Calculated properties

the gas-phase dissociation RuOI → RuO + I was studied in PBE0-D3(BJ)//ωB97X-D3(BJ) (remark: not checked against measurements; a ground state's spin is unsure), where its bond dissociation energy at 0 K equals 2.55 eV.

Within PBE0-D3(BJ)//ωB97X-D3(BJ), the gas-phase dissociation SnMeF2 → SnMeF + F (remark: not checked against measurements) is found to have a bond dissociation energy at 0 K of 3.54 eV.

the gas-phase dissociation InMe2(AsH3) → InMe2 + AsH3 was studied in CCSD(T)//ωB97X-D3(BJ) (remark: not checked against measurements), where its bond dissociation energy at 0 K equals 0.17 eV.

Within B2GP-PLYP-D3(BJ)//ωB97X-D3(BJ), the reaction Fe(OAc)2(g) → Fe(OAc)(g) + OAc(g) (remark: not checked against measurements; a ground state's spin is unsure) is found to have a bond dissociation energy at 0 K of 4.87 eV.

Within r2SCAN-D4//ωB97X-D3(BJ), the gas-phase dissociation ZrF4(NCMe) → ZrF3(NCMe) + F (NCMe: acetonitrile) (remark: not checked against measurements) is found to have a bond dissociation energy at 0 K of 6.67 eV.

the reaction GaF(OH)(g) → GaF(g) + OH(g) was studied in PBE0-D3(BJ)//ωB97X-D3(BJ) (remark: not checked against measurements), where its bond dissociation energy at 0 K equals 1.89 eV.

the dissociation of LaOBr into LaBr and O in the gas phase was studied in ωB97M-V//ωB97X-D3(BJ) (remark: not checked against measurements; a ground state's spin is unsure; spin-contaminated), where its bond dissociation energy at 0 K equals 7.67 eV.

Within r2SCAN-D4//ωB97X-D3(BJ), the gas-phase dissociation Mo(NCMe) → Mo + MeCN (NCMe: acetonitrile) (remark: not checked against measurements) is found to have a bond dissociation energy at 0 K of 0.78 eV.

the gas-phase dissociation SiCl2(thf) → SiCl(thf) + Cl (thf: tetrahydrofuran) was studied in B2GP-PLYP-D3(BJ)//ωB97X-D3(BJ) (remark: not checked against measurements), where its bond dissociation energy at 0 K equals 4.40 eV.

Within PBE0-D3(BJ)//ωB97X-D3(BJ), the dissociation of CCl3O into COCl2 and Cl in the gas phase (parent molecule: trichloromethoxy radical) (remark: not checked against measurements) is found to have a bond dissociation energy at 0 K of -0.51 eV.

Within ωB97M-V//ωB97X-D3(BJ), the gas-phase dissociation Ti(MeCp)Cl3 → Ti(MeCp)Cl2 + Cl (remark: not checked against measurements) is found to have a bond dissociation energy at 0 K of 3.43 eV.

the dissociation of BH(OH)2 into B(OH)2 and H in the gas phase was studied in B2GP-PLYP-D3(BJ)//ωB97X-D3(BJ) (remark: not checked against measurements), where its bond dissociation energy at 0 K equals 4.45 eV.

Within CCSD(T)//ωB97X-D3(BJ), the gas-phase dissociation SiMe(OMe) → SiMe + OCH3 (remark: not checked against measurements) is found to have a bond dissociation energy at 0 K of 4.76 eV.

the gas-phase dissociation PtMe(cod) → PtMe + cod (cod: 1,5-cyclooctadiene) was studied in r2SCAN-D4//ωB97X-D3(BJ) (remark: not checked against measurements), where its bond dissociation energy at 0 K equals 2.58 eV.

Within r2SCAN-D4//ωB97X-D3(BJ), the reaction Al(OAc)2(g) → Al(OAc)(g) + OAc(g) (remark: not checked against measurements) is found to have a bond dissociation energy at 0 K of 3.88 eV.

Within ωB97M-V//ωB97X-D3(BJ), the gas-phase dissociation Mg(NH2)(NEtMe) → Mg(NH2) + NEtMe (remark: not checked against measurements) is found to have a bond dissociation energy at 0 K of 3.02 eV.

Within r2SCAN-D4//ωB97X-D3(BJ), the gas-phase dissociation ZnMe(hmds) → Zn(hmds) + CH3 (hmds: bis(trimethylsilyl)amido) (remark: not checked against measurements) is found to have a bond dissociation energy at 0 K of 3.07 eV.

the gas-phase dissociation TaCl5(PH3) → TaCl4(PH3) + Cl was studied in ωB97M-V//ωB97X-D3(BJ) (remark: not checked against measurements), where its bond dissociation energy at 0 K equals 3.54 eV.

the gas-phase dissociation GaMe2(NMe2) → GaMe2 + NMe2 was studied in PBE0-D3(BJ)//ωB97X-D3(BJ) (remark: not checked against measurements), where its bond dissociation energy at 0 K equals 3.27 eV.

the gas-phase dissociation ZnMe(OAc) → ZnMe + OAc was studied in ωB97M-V//ωB97X-D3(BJ) (remark: not checked against measurements), where its bond dissociation energy at 0 K equals 4.62 eV.

Within CCSD(T)//ωB97X-D3(BJ), the gas-phase dissociation VO(OH)2 → VO(OH) + OH (remark: not checked against measurements; some of this molecule's thresholds have a large triples correction) is found to have a bond dissociation energy at 0 K of 4.99 eV.

Within CCSD(T)//ωB97X-D3(BJ), the gas-phase dissociation TeMe(NHMe) → TeMe + NHMe (remark: not checked against measurements) is found to have a bond dissociation energy at 0 K of 1.97 eV.

Within PBE0-D3(BJ)//ωB97X-D3(BJ), the gas-phase dissociation SnCl(OEt) → Sn(OEt) + Cl (remark: not checked against measurements) is found to have a bond dissociation energy at 0 K of 4.16 eV.

the reaction AlCl(OH2)(g) → AlCl(g) + H2O(g) was studied in ωB97M-V//ωB97X-D3(BJ) (remark: not checked against measurements), where its bond dissociation energy at 0 K equals 0.31 eV.

Within PBE0-D3(BJ)//ωB97X-D3(BJ), the gas-phase dissociation InMe2(OH2) → InMe2 + H2O (remark: not checked against measurements) is found to have a bond dissociation energy at 0 K of 0.27 eV.

the gas-phase dissociation MgH(iPr) → Mg(iPr) + H was studied in B2GP-PLYP-D3(BJ)//ωB97X-D3(BJ) (remark: not checked against measurements), where its bond dissociation energy at 0 K equals 2.77 eV.

the gas-phase dissociation SiMe3(NH2) → SiMe2(NH2) + CH3 was studied in r2SCAN-D4//ωB97X-D3(BJ) (remark: not checked against measurements), where its bond dissociation energy at 0 K equals 3.56 eV.

the dissociation of GeOI into GeO and I in the gas phase was studied in CCSD(T)//ωB97X-D3(BJ) (remark: not checked against measurements), where its bond dissociation energy at 0 K equals 0.19 eV.

the gas-phase dissociation ZnMe(OiPr) → ZnMe + OiPr was studied in CCSD(T)//ωB97X-D3(BJ) (remark: not checked against measurements), where its bond dissociation energy at 0 K equals 4.06 eV.

Within CCSD(T)//ωB97X-D3(BJ), the gas-phase dissociation BH2(tBu) → BH(tBu) + H (remark: not checked against measurements) is found to have a bond dissociation energy at 0 K of 4.45 eV.

the gas-phase dissociation In(CF3)2 → In(CF3) + CF3 was studied in ωB97M-V//ωB97X-D3(BJ) (remark: not checked against measurements), where its bond dissociation energy at 0 K equals 0.92 eV.

the gas-phase dissociation HfMeF → HfF + CH3 was studied in CCSD(T)//ωB97X-D3(BJ) (remark: not checked against measurements; the spin-orbit correction may lower a closed shell slightly too much), where its bond dissociation energy at 0 K equals 2.93 eV.